When an N atom (in H3N2; bonded to 2 H and N, and to Rh of the surface) of the adsorbed product of the step N2H4 → NHNH2* + H* (N2H4 dissociates at a bond to H) on clean Rh(111) (coverage 1.01 × 10¹⁴ cm⁻²) is calculated with r²SCAN ΔSCF on r²SCAN+rVV10 geometries (remark: the product may have lower forms), the nitrogen 1s electron binding energy below the Fermi level after calibration against a single experimental peak is 400.52 eV.

When the reaction Ru(C6H6)(chd) → Ru(C6H6)* + chd* (Ru(C6H6)(chd) = (benzene)(1,3-cyclohexadiene)ruthenium) on clean Mo(110) (1.12 nm² periodic slab model) is calculated with r²SCAN+rVV10 (remark: this method missed its lab check on barriers; from a constrained structure, not a true saddle), the apparent barrier (transition state vs. separated reactants) is -4.21 eV.

We ran DFT (LDA) on wurtzite Al0.83Sc0.17N with O on 12.5% of the anion sites and compensating vacancies on 4.17% of the cation sites (stress-free, one quasi-random Al38Sc8N42O6 cell, single domain) (remark: not checked against measurements) and found that its stiffness tensor element c11 is 312 GPa, its stiffness tensor element c12 is 138 GPa, its stiffness tensor element c13 is 127 GPa, its stiffness tensor element c33 is 232 GPa and its stiffness tensor element c44 is 98 GPa.

When the reaction Ni(dmap)2* + H* → Ni(dmap)* + Hdmap* on Al/Ni-terminated NiAl(110) (Hdmap: 1-dimethylamino-2-propanol, dmap: 1-dimethylamino-2-propoxide) is calculated with rev-vdW-DF2 (remark: this method puts whole depositions too far uphill), the energy change of the surface reaction, each species adsorbed on its own is -0.63 eV.

We ran RPBE//rev-vdW-DF2 on the reaction Ru(C6H6)(chd)* → Ru(chd)* + C6H6* on Ru(0001) precovered with 7.5 NH per nm² (1.59 nm² cell, chd: 1,3-cyclohexadiene) (remark: the path may rise further; only an estimate, as no saddle converged) and found that its transition-state energy referenced to the vapour-phase reactant is 2.35 eV.

When interstitial O near the interface of amorphous SiO₂ on amorphous InGaZnO₄ (model 2) (at a depth of 1.1 Å in amorphous InGaZnO₄ from interface 2, first shell of 2 In + 1 Zn for defect charge +2 and 2 In + 1 Zn for -2) is calculated with hybrid DFT (HSE06) (remark: one site in one model; the defect moves or rebonds away from this site; this method missed its lab check), the isotropic O-17 hyperfine coupling constant of the atom with the largest spin density, charge state +2 is -27.8 MHz.

We ran r²SCAN ΔSCF on r²SCAN+rVV10 geometries on a C atom (in C2H6N; bonded to 3 H and N; one of 2 alike) of the adsorbed product of the step SiMe3(NMe2) → SiMe3* + NMe2* on bare Si(100), with buckled dimers (p(2×2)) (coverage 0.85 per nm²) (remark: not checked against measurements; the product may have lower forms) and found that its C 1s binding energy shift vs. C bound to 3 H and N in gas-phase DMATMS is -0.92 eV, its initial-state contribution to the C 1s core-level shift relative to C bonded to 3 H and N in gas-phase SiMe3(NMe2) is 0.85 eV and its ΔBE_FS(C 1s) (final-state term, vs C bonded to 3 H and N in gas-phase Me3SiNMe2) is -1.77 eV.

We ran r²SCAN+rVV10 on rutile-phase TiO₂ containing 2 Ga in place of Ti and 1 vacant O site per 8 formula units (lowest-energy configuration found, (110) film epitaxially strained to SnO₂, space group P1, axes of the ideal rutile cell with a ≤ b) (remark: not checked against measurements; for one orientation of the dopants; undoped rutile TiO2 comes out much too soft; includes local shifts around the defects) and found that its mean polar displacement Δ_Ti along a is 0.138 Å, its mean Ti polar displacement along the b axis is 0.041 Å and its average polar displacement of Ti along c is 0.037 Å.

We ran B2GP-PLYP-D3(BJ)//ωB97X-D3(BJ) on the gas-phase dissociative ionization e⁻ + GaBr3(C2H4) → GaBr3 + C2H4⁺ + 2 e⁻ (remark: not checked against measurements) and found that its 0 K thermochemical limit for the reaction is 10.70 eV.

When the gas-phase reaction AlMe2(SH) → AlMe2 + SH is calculated with PBE0-D3(BJ), the Al-L bond length in the reactant (L = leaving ligand, bound through S) is 2.196 Å, the total Wiberg-Mayer bond order to the leaving ligand is 1.06, the relaxed force constant of the cleaved bond, before cleavage is 208 N/m, the Bader fragment charge of the leaving ligand before dissociation is -0.79 e and the non-ZPE-corrected dissociation energy to fragments in their unrelaxed geometries is 413 kJ mol⁻¹.

When V_N in wurtzite aluminum nitride (charge state +1, free-carrier scattering neglected, defect concentration 1 × 10²⁰ cm⁻³) is calculated with PBEsol (partly with r²SCAN force constants) + T-matrix and Boltzmann transport (remark: the same calculation in r2SCAN missed its lab check on dopants that give free carriers; the defect's scattering is probably a little low; a lower structure may have been missed; this charge state may not be the stable one), the ⟨τ_ph-def⁻¹⟩ at 2 THz is 0.43 ns⁻¹, the ⟨τ_ph-def⁻¹⟩ at 3 THz is 2.5 ns⁻¹, the ⟨τ_ph-def⁻¹⟩ at 4 THz is 13 ns⁻¹, the ⟨τ_ph-def⁻¹⟩ at 6 THz is 120 ns⁻¹, the ⟨τ_ph-def⁻¹⟩ at 8 THz is 99 ns⁻¹ and the ⟨τ_ph-def⁻¹⟩ at 12 THz is 95 ns⁻¹.

We ran r²SCAN+rVV10 on the reaction OH(surface) + HF(g) → F(surface) + H2O(g) on hydroxylated monoclinic ZrO₂ (1̄11) slab, 4.5 bridging OH per nm², 4.5 OH per nm² replaced by F (in-plane supercell area: 1.33 nm2) (remark: not checked against measurements) and found that its mean ΔE_rxn from zero up to this coverage is -0.49 eV and its average reaction energy from 3.0 per nm² to this coverage is -0.42 eV.

When EtCp/IrAl(110) (Al/Ir-terminated) (periodic surface cell of 1.79 square nanometres) is calculated with RPBE//rev-vdW-DF2 (remark: not checked against measurements), the integral formation energy per adsorbate at 0.6 nm⁻², CH₄(g)/H₂(g) references is 7.93 eV, the integral formation energy per adsorbate at 1.1 nm⁻², CH₄(g)/H₂(g) references is 8.06 eV, the integral formation energy per adsorbate at 1.7 nm⁻², CH₄(g)/H₂(g) references is 8.02 eV, the integral formation energy per adsorbate at 2.2 nm⁻², CH₄(g)/H₂(g) references is 8.16 eV, the integral formation energy per adsorbate at 2.8 nm⁻², CH₄(g)/H₂(g) references is 8.46 eV and the integral formation energy per adsorbate at 3.9 nm⁻², CH₄(g)/H₂(g) references is 8.77 eV.

We ran r²SCAN with HSE06 band edges + a hydrogenic model with r²SCAN's band mass on S on As's site in CuAu-ordered GaAlAs2 in P-4m2 (an ordered alloy) (remark: this method missed its lab check) and found that its donor level (1+/0) above E_v is 1.83 eV and its donor level (1+/0) below E_c is 0.02 eV.

When the gas-phase reaction TaO(OEt)3 → TaO(OEt)2 + OEt is calculated with r²SCAN-D4//PBE0-D3(BJ) (remark: not checked against measurements), the BDE at 298 K is 457.8 kJ mol⁻¹.

We ran B2GP-PLYP-D3(BJ)//ωB97X-D3(BJ) on the gas-phase dissociative electron attachment e⁻ + HMe-amd → Me-amd⁻ + H (parent molecule: N,N'-dimethylacetamidine) (remark: not checked against measurements) and found that its 0 K thermochemical limit for the reaction is 2.29 eV.

When an arsenic atom occupying an oxygen lattice site (As_O) in HZO in Cmmm (at the 4g position coordinated by 1 Hf and 2 Zr atoms, mean bond length 2.10 Å) is calculated with DD-RSH-CAM, the nearest-neighbour As–O distance, charge state +5 is 1.71 Å, the off-center displacement of As (charge state +5) is 1.67 Å, the nearest-neighbour As–O distance, charge state +3 is 1.79 Å, the off-center displacement of As (charge state +3) is 1.59 Å, the nearest-neighbour As–Hf distance, charge state -1 is 2.48 Å and the off-center displacement of As (charge state -1) is 0.80 Å.

We ran hybrid DFT (HSE06) on interstitial H in amorphous In-Ga-Zn-O with an In:Ga:Zn atomic ratio of 1:3:6 (154-atom cell, configuration 2) (remark: a learned potential made the glass; not checked against measurements; the RPA puts such levels lower in energy) and found that its (+1/-1) transition level below the conduction band minimum (most stable site for each charge state, hydride only for charge -1) is -0.64 eV and its +1/-1 transition level depth below the conduction band edge, from the global-minimum site of each charge state is -0.40 eV.

When the reaction [C2H2N3]* + Ru(tmm)(CO)3 → [C2H2N3]Ru(tmm)(CO)2* + CO (Ru(tmm)(CO)3 = tricarbonyl(trimethylenemethane)ruthenium) at a full inhibitor layer of 1,2,4-triazole (bound by triazole → C2H2N3* + ½ H2; 5.6 per nm²), less one molecule per cell, on clean TiN(100) surface (1.78 nm² surface unit cell, gas-phase pressure of 10 Pa) is calculated with transition-state theory on rev-vdW-DF2//r²SCAN+rVV10 (remark: not checked against measurements; its electronic state is in doubt; with estimated vibrations), the log₁₀ of the net reaction rate per surface site (s⁻¹) at 150 °C, side reactions ignored is -11.8, the log₁₀ of the net reaction rate per surface site (s⁻¹) at 250 °C, side reactions ignored is -10.0 and the log₁₀ of the net reaction rate per surface site (s⁻¹) at 350 °C, side reactions ignored is -8.7.

When He bound to the Ti vacancy in titanium disilicide in Fddd is calculated with DFT (r2SCAN) (remark: not checked against measurements), the log10 of the vacancy concentration per host atom required to trap 50% of the He at 100 °C is -36.7, the log10 of the vacancy concentration per host atom required to trap 50% of the He at 400 °C is -20.2 and the log10 of the vacancy concentration per host atom required to trap 50% of the He at 800 °C is -12.5.

When the reaction Al(acac)(CH3)2* → Al(CH3)2* + acac* on Al-terminated θ-CuAl2(001) (acac: acetylacetonate) is calculated with harmonic transition-state theory on r²SCAN+rVV10//rev-vdW-DF2 (remark: the same calculation in rev-vdW-DF2 missed its lab check on barriers; the surface itself rearranges), the base-10 logarithm of the per-site reverse rate constant in s⁻¹ at 300 °C and unit coverages is 9.0.

We ran r²SCAN + T-matrix and Boltzmann transport on a tungsten atom occupying a silicon lattice site (W_Si) in 4H-silicon carbide (4H, Si(k) site, neutral charge state, 2 unpaired electrons, defect concentration 1×10²⁰ cm⁻³) (remark: this method missed its lab check; leaves out scattering by the defect's spin or reorientation) and found that its ⟨τ_ph-def⁻¹⟩ at 2 THz is 7.5 ns⁻¹, its ⟨τ_ph-def⁻¹⟩ at 3 THz is 330 ns⁻¹, its ⟨τ_ph-def⁻¹⟩ at 4 THz is 430 ns⁻¹, its ⟨τ_ph-def⁻¹⟩ at 6 THz is 65 ns⁻¹, its ⟨τ_ph-def⁻¹⟩ at 8 THz is 68 ns⁻¹ and its ⟨τ_ph-def⁻¹⟩ at 12 THz is 78 ns⁻¹.

When a free-standing (101) slab of polar orthorhombic (Pca21) HfO₂ with 8 cation layers (top and bottom surfaces each with 1 adsorbed HCl per 36 Å² cell, polar direction c) is calculated with r²SCAN+rVV10 (remark: not checked against measurements; it may have no barrier to the lower form; only metastable), the mean bond length of Cl bound to 1 cation (at the polarization's positive face) is 2.42 Å, the mean Bader charge of Cl bound to 1 cation (at the polarization's positive face) is -0.69 e, the average metal–oxygen bond distance for O bonded to 3 cations at the positively poled surface is 2.11 Å, the mean Bader partial charge on oxygen atoms bridging 3 cations at the face toward which the polarization points is -1.30 e, the average cation–OH bond length for 2-fold coordinated OH on the positive polar surface is 2.16 Å and the average Bader charge q_B of OH bridging 2 cations on the positively polarised face is -0.69 e.

When the reaction Si-H + H2S → Si-SH + H2 of one molecule with one Si-H bond in Si₃₆N₂₂C₂₈H₅₄ model of a-SiCN:H at 39 at% H (one site selected for low TS energy, d(Si–H) = 1.49 Å, attacked Si with 1 H, 2 N and 1 C neighbors, leaving H with 1 Si) is calculated with r²SCAN on r²SCAN+rVV10 geometries (remark: the same calculation in r2SCAN+rVV10 missed its lab check on reaction energies; the glass is a bond-switching model), the reaction energy E_rxn (w.r.t. the isolated molecule and bare glass, by-product outgassed, negative if downhill) is -0.38 eV.

When an O atom (bonded to 1 In, 1 Ga and 1 Zn; 3.40 Å from the defect) at an O vacancy (charge 0; the missing O was bonded to 2 In, 1 Ga and 1 Zn; nearest metals Ga at 1.4 Å, Zn at 1.6 Å, In at 2.5 Å, In at 2.9 Å and Ga at 3.1 Å) in amorphous InGaZnO4 of low density (5.53 g/cm³) is calculated with LAK on r²SCAN geometries (remark: such values missed their lab check; a learned potential made the glass), the ¹⁷O QCC (C_Q) is 5.19 MHz.

We ran optB88-vdW//r²SCAN+rVV10 on the reaction MoOCl4 → MoOCl4* (with its Mo=O added across a bond of the surface's Si, which opens) on amorphous SiO₂ functionalized with 4.1 Si-CH₃ groups per square nanometer (1.45 nm² periodic slab model) (remark: not checked against measurements; may include the release of crowding strain; one patch of a glass that a learned potential made; the slab may have a lower form) and found that its energy change of reaction from isolated reactants to adsorbed products is 0.09 eV.

When one He atom on free-standing monolayer h-BN with a four-atom hole (one N and its three neighbours) whose 6 rim atoms each carry one H is calculated with RPBE-D3(0) on r²SCAN+rVV10 geometries (remark: r2SCAN+rVV10 missed its lab check on the few such cases measured), the E_ads (physisorption, negative = bound) is -0.030 eV.

We ran DLPNO-CCSD(T)/CBS//B3LYP-D4 plus ωB97M-V/SMD solvation on the aqueous cleavage of the Si-N bond of SiCl(OH)2-NHSiH3 (a cluster model of nitride with leftover Cl) by OH⁻ (3 added explicit waters, c(etchant) = 1 mol/L, along the associative path) (remark: this method missed its lab check) and found that its ΔG_RC relative to isolated reactants (T = 25 °C) is -20.7 kJ mol⁻¹, its activation free energy ΔG‡ from the isolated reactants to TS1 at 25 °C (H transfer with formation of the Si-O bond) is 39.3 kJ mol⁻¹, its Gibbs free energy change for forming the intermediate adduct from the separated reactants at 25 °C is -31.0 kJ mol⁻¹, its relative Gibbs energy of TS2 at 25 °C (Si-N cleavage and 2 H transfers, separated reactants set to zero) is 47.0 kJ mol⁻¹ and its relative Gibbs energy of the post-reaction complex (25 °C, separated reactants as zero) is -49.7 kJ mol⁻¹.

When TiI₄ adsorbed on a bare CoSi₂(111) slab with a Si-Co-Si surface trilayer (adsorbed without dissociation, 0.91/nm²) is calculated with r²SCAN+rVV10 (remark: not checked against measurements; partly dissociated, with a bond stretched by over 18%; at best metastable, as a reacted form is lower in r2SCAN+rVV10), the adsorption energy, negative when adsorption is favourable is -2.44 eV.

We ran PBE0-D3(BJ)/SMD//B3LYP-D4 on hydrolytic cleavage of the indium–phosphorus bond of the InP model compound In(OH)₂(H₂O)-PH₂ by H2O in an aqueous medium (no further explicit waters, etchant at 1 mol/L, hydrolysis) (remark: this method missed its lab check; a lower path may exist; the metal has fewer neighbors than in many solids, so may react far more easily than its film; the metal may hold too few waters; ωB97M-V's barriers on metals are below measured ones) and found that its free energy of activation ΔG_act (25 °C, max. rise from reactants or any prior minimum) is 125.7 kJ mol⁻¹ and its per-bond log10 TST rate (rate in s⁻¹) in water alone at T = 25 °C is -9.2.

We ran HSE06 (relaxed in HSE06) + transition-state theory with r²SCAN prefactors on V_O defect in amorphous In-Ga-Zn oxide, In/Ga/Zn = 2/1/2 (161-atom cell, configuration 2) (remark: a learned potential made the glass; not checked against measurements) and found that its log₁₀ D_q (cm² s⁻¹), q = +2, at 100 °C is -19.6, its log₁₀ D_q (cm² s⁻¹), q = +2, at 200 °C is -15.7, its log₁₀ D_q (cm² s⁻¹), q = +2, at 300 °C is -13.2 and its log₁₀ D_q (cm² s⁻¹), q = +2, at 400 °C is -11.4.

We ran r²SCAN + SOC on LiNi₂Sn in Fm3̄m (at the r2SCAN equilibrium geometry) (remark: the lattice has imaginary phonons at 295 K in one or more functionals) and found that its ρλ at constant λ is 7.37 ×10⁻¹⁶ Ω m².